Computed values

[PBEsol] ZnGa2Al3 (P-3m1): shear modulus = 24 GPa, Young's modulus = 65 GPa